Calculated properties

Th$_{3}$Cd$_{2}$C (space group Cmmm) by r²SCAN => density 10.11 g/cm³, energy above competing phases 15 meV/atom, cohesive energy 4.88 eV/atom, states at Fermi level 0.62 per eV per atom
HfNbC$_{2}$ (space group R$\bar{3}$m) by phonons alone in r2SCAN, at 300 K => mean free path of electrons at 300 K in r2SCAN 5.1 nm
Mg$_{2}$PN$_{3}$ (space group Cmc2$_{1}$) by AMSET without the carriers' screening of phonons (r2SCAN's bands fitted to HSE06's, with spin-orbit coupling) => share of polar phonons in the pure crystal's scattering of electrons at 600 K 80 %, ratio of the best axis's peak power factor with electrons at 600 K by AMSET to the worst axis's at that doping 2.2, peak power factor with electrons at 600 K by AMSET along the best axis 10.6 μW/(cm K²), conductivity with 10¹⁹ electrons per cm³ at 600 K by AMSET 35 S/cm, mobility with 10¹⁹ electrons per cm³ at 600 K by AMSET 22 cm²/(V s)
gamma-Ba$_{4}$Ta$_{2}$O$_{9}$ (space group P6$_{3}$/m) by HSE => magnetic moment 0.0 μB per atom
TlZnAsO$_{4}$ (space group P2$_{1}$) by r²SCAN => electronic permittivity by r2SCAN 3.54
Sc2ZrN3 (space group Immm), wavelength: 633, thickness: 10 by GGA-PBEsol => contrast of the reflectance between polarisations at 633 nm 3 points, mean absorption of a small sphere in water from 400 to 700 nm 9.4 μm² per μm³, mean absorption of a small sphere in water from 700 to 1350 nm 31.49 μm² per μm³, mean ε2 of the transitions between bands from 800 to 2500 nm 0.8
Fe$_{2}$Co$_{3}$Ga (space group P$\bar{3}$m1) by r2SCAN, from the optical spectrum => plasma energy of the free electrons 5.46 eV
La$_{2}$Mg$_{6}$Sn$_{3}$ (space group P$\bar{6}$2m) by r²SCAN => shear modulus 35 GPa, Young's modulus 84 GPa